Calculated properties

Calculations on substitutional P on an In site near the Al₂O₃/InP(001) interface with In-terminated InP (depth 0.9 Å into InP from interface 1 (top cation-terminated InP(001)/Al₂O₃ interface), bonded to 2 O and 2 P) with r²SCAN (remark: one site in one model; one charge is only metastable; includes a wider rearrangement of the stack; not converged with the cell's size; the same calculation in HSE06 missed its lab check) yield a defect transition level (0/-1) above EV of InP of 1.42 eV and a defect transition level (-1/-2) above EV of InP of 1.61 eV.